Q: What does HSE06 give for LaIr<sub>2</sub>B<sub>2</sub>N (I4/mmm) (+1.6% uniaxial strain along [001], other dimensions held)?
A: The density of states within about 0.2 eV of the Fermi level is 0.101 states/eV per atom, the energy relative to the unstrained cell is 3.556 meV/atom and the uniaxial stress, positive in tension is 5.740 GPa.

Q: What does rev-vdW-DF2 give for Fe<sub>3</sub>InSn<sub>2</sub> (P6/mmm) (remark: not the ground state)?
A: The density of states within about 0.2 eV of the Fermi level is 0.612 states/eV per atom, the spin polarisation near the Fermi level is -28.84 % and the largest spin moment on one atom is 1.813 μB.